Simulation summary

Compound	Space group	System	Theory	Remark	Result
pristine palladium (111) substrate	-	C atom (in C2H5; bonded to 3 H and C) of the adsorbed product of the step ZnEt2 → ZnEt* + Et*, surface concentration Γ = 0.95 nm⁻²	RPBE ΔSCF on r2SCAN+rVV10 geometries	not checked against measurements; the product may have lower forms	ΔBE (C 1s, adsorbate-free surface WF added) vs. C bonded to 3 H and C in DEZn gas -1.41 eV
Y2O3(111) (bixbyite, hydroxylated, bridging OH: 3.1 nm⁻²)	-	C atom (in C2H6In; bonded to 3 H and In; C-In 2.17 Å) of the adsorbed product of the step O-H* + InMe3 → O-InMe2* + CH4, surface concentration Γ = 0.52 nm⁻²	PBEsol ΔSCF on r2SCAN+rVV10 geometries	not checked against measurements; the product may have lower forms	C 1s binding energy shift with respect to C bound to 3 H and one In in gaseous trimethylindium -1.69 eV
pristine tantalum (110) substrate	-	C atom (in C10H8Mg; bonded to 2 C and Mg, and to 3 Ta of the surface; one of 2 alike) of reacted MgCp2 (split into C10H8Mg (on Ta) and 2 × H (on Ta)), surface concentration Γ = 0.81 nm⁻²	r2SCAN ΔSCF on r2SCAN+rVV10 geometries	not checked against measurements; other products may be lower	core-level C 1s binding-energy shift (relative to C bonded to H, 2 C and Mg in gaseous MgCp2, after adding the adsorbate-free surface's work function) -1.44 eV; initial-state part of the C 1s shift (relative to C bonded to H, 2 C and Mg in gaseous MgCp2, after adding the adsorbate-free surface's work function) 1.56 eV; final-state (screening) part of the C 1s shift (relative to C bonded to H, 2 C and Mg in gaseous MgCp2, after adding the adsorbate-free surface's work function) -3.00 eV
4H-SiC	P63mc	Mg on Si's site next to a vacancy of C, 4H polytype, charge 0, on the C site with 4 Si at 1.88 to 1.90 Å and the Si site with 4 C at 1.88 to 1.89 Å, atom: C with 3 Si at 1.81 to 1.83 Å and 1 Mg at 2.08 Å, 2.1 Å from the defect	PBEsol ΔSCF on r2SCAN geometries	such values missed their lab check	C 1s core-level shift relative to the same site in the perfect crystal -1.15 eV; C 1s binding energy minus its site-averaged value in the defect-free lattice -1.17 eV
clean Si(111) 2×2, adatom/rest-atom reconstructed	-	C atom (bonded to 2 C and O) of intact adsorbed acetylacetone (enol), surface concentration Γ = 0.65 nm⁻²	r2SCAN ΔSCF on r2SCAN+rVV10 geometries	not checked against measurements; the real surface's full reconstruction is left out; at best metastable, as a reacted form is lower; less sure, as electrons probably drifted into a level that the hole pulls down	C 1s core-electron binding energy shift (ΔCEBE) relative to C attached to O and 2 C in gas-phase 2,4-pentanedione, with bond lengths to heavy atoms of 1.31, 1.38 and 1.49 Å -2.16 eV; final-state (screening) part of the C 1s shift (relative to C bonded to O and 2 C in gaseous Hacac, 1.31, 1.38 and 1.49 Å from its heavy neighbours) -2.13 eV
hydroxylated wurtzite ZnO(10-10) (OH_t 3.0 nm⁻², OH_br 3.0 nm⁻², H2O 3.0 nm⁻²)	-	C atom (in C2H3O2; bonded to 3 H and C) of reacted acetic acid (split into C2H3O2 (on Zn) and H (on O)), surface concentration Γ = 0.75 nm⁻²	PBEsol ΔSCF on r2SCAN+rVV10 geometries	not checked against measurements; other products may be lower	ΔE_B(C 1s) relative to C coordinated by 3 H and one C in AcOH gas -1.49 eV
α-cristobalite SiO2(101) with 4.9 single silanols per nm²	-	C atom (in a molecule with no bond to the surface; bonded to 3 H and Si; one of 3 alike) of intact adsorbed SiMe3(OMe), coverage 0.61 per nm²	HSE06 ΔSCF on r2SCAN+rVV10 geometries	not checked against measurements	ΔE_B(C 1s) relative to C bonded to 3 H and Si in the free SiMe3(OMe) molecule -0.04 eV
amorphous HfO2 with 6.7 OH groups/nm²	-	C atom (in a molecule with no bond to the surface; bonded to H and 2 C; one of 2 alike) of intact adsorbed thiophene, surface concentration Γ = 0.84 nm⁻²	PBEsol ΔSCF on r2SCAN+rVV10 geometries	not checked against measurements; one small patch, and a learned potential made the glass	core-level C 1s binding-energy shift (relative to C bonded to H and 2 C in gaseous thiophene) -1.09 eV
4H-SiC/SiO2 heterostructure formed on the polar faces	-	C atom (bonded to 3 C at 1.55 to 1.57 Å; 0.5 Å from the defect's centre; 6.6 Å into the 4H-SiC from the interface at the C face (000-1) of 4H-SiC) at a Si vacancy (charge +1; spin moment 1 μB; 6.4 Å into the 4H-SiC from the interface at the C face (000-1) of 4H-SiC) in a stack	HSE06 ΔSCF	atoms' shifts narrowly missed their lab check; one small model of the interface; the mean of any spin-split line; atoms move off their sites	change in the same atom's C 1s binding energy on introducing the defect 2.67 eV
pristine ruthenium (0001) substrate	-	C atom (in C7H9Ru; bonded to H, 2 C and Ru; one of 4 alike) of the adsorbed product of the step Ru(EtCp)2 → Ru(EtCp)* + EtCp*, surface concentration Γ = 0.99 nm⁻²	RPBE ΔSCF on r2SCAN+rVV10 geometries	not checked against measurements; the product may have lower forms	core-level C 1s binding-energy shift (relative to C bonded to H, 2 C and Ru in gaseous Ru(EtCp)2, the lower in binding energy of 2 such, after adding the adsorbate-free surface's work function) -0.46 eV
pristine tungsten (110) substrate	-	C atom (in C6H18HfN3; bonded to 3 H and N; one of 6 alike) of the adsorbed product of the step Hf(NMe2)4 → Hf(NMe2)3* + NMe2*, surface concentration Γ = 0.88 nm⁻²	PBEsol ΔSCF on r2SCAN+rVV10 geometries	not checked against measurements; the product may have lower forms	core-level C 1s binding-energy shift (relative to C bonded to 3 H and N in gaseous Hf(NMe2)4, a mean over 8 such atoms, after adding the adsorbate-free surface's work function) -0.56 eV
bare GaN(10-10) surface	-	C atom (bonded to H, 2 C and Pt) of intact adsorbed Pt(MeCp)Me3, surface concentration Γ = 1.01 nm⁻²	HSE06 ΔSCF on r2SCAN+rVV10 geometries	not checked against measurements; partly dissociated, with a bond stretched by over 18%; at best metastable, as a reacted form is lower	core-level C 1s binding-energy shift (relative to C bonded to H, 2 C and Pt in gaseous Pt(MeCp)Me3, 1.43, 1.43 and 2.33 Å from its heavy neighbours) -0.92 eV
Ir(111), with a quarter layer of O in fcc hollows (2×2)	-	C atom (bonded to 3 H and C; one of 2 alike) of intact adsorbed HNEt2, coverage 0.98 per nm²	r2SCAN ΔSCF on r2SCAN+rVV10 geometries	not checked against measurements	core-level C 1s binding-energy shift (relative to C bonded to 3 H and C in gaseous HNEt2, after adding the adsorbate-free surface's work function) -0.44 eV; initial-state part of the C 1s shift (relative to C bonded to 3 H and C in gaseous HNEt2, after adding the adsorbate-free surface's work function) 1.39 eV; final-state (screening) part of the C 1s shift (relative to C bonded to 3 H and C in gaseous HNEt2, after adding the adsorbate-free surface's work function) -1.83 eV
amorphous Al2O3 with 7.2 OH per nm²	-	C atom (in C2H6In; bonded to 3 H and In; C-In 2.15 Å) of the adsorbed product of the step O-H* + InMe3 → O-InMe2* + CH4, coverage 0.90 per nm²	PBEsol ΔSCF on r2SCAN+rVV10 geometries	not checked against measurements; one small patch, and a learned potential made the glass; the surface is metastable, as it has a lower form; the product may have lower forms	C 1s binding energy shift with respect to C bound to 3 H and one In in gaseous trimethylindium 0.06 eV
pristine aluminum (111) substrate	-	C atom (in CO; bonded to O, and to Al of the surface) of the adsorbed product of the step Ni(CO)4 → Ni(CO)3* + CO*, surface concentration Γ = 0.91 nm⁻²	PBEsol ΔSCF on r2SCAN+rVV10 geometries	not checked against measurements; the product may have lower forms	C 1s CLS with the bare substrate's work function added, vs. gaseous Ni(CO)4 (C site bonded to O and Ni) -4.14 eV
GaAs(110) with one OH on each surface Ga atom and one H on each surface As atom	-	C atom (in C2H5Zn; bonded to 3 H and C) of the adsorbed product of the step O-H* + ZnEt2 → O-ZnEt* + C2H6, surface concentration Γ = 0.74 nm⁻²	r2SCAN ΔSCF on r2SCAN+rVV10 geometries	not checked against measurements; the surface is metastable, as it has a lower form; the product may have lower forms	C 1s XPS binding-energy shift relative to C bonded to 3 H and C in gaseous diethylzinc (DEZ) -1.13 eV; initial-state part of the C 1s shift (relative to C bonded to 3 H and C in gaseous ZnEt2) 0.23 eV; final-state contribution to the C 1s core-level binding-energy shift relative to C bonded to 3 H and C in gas-phase ZnEt2 -1.36 eV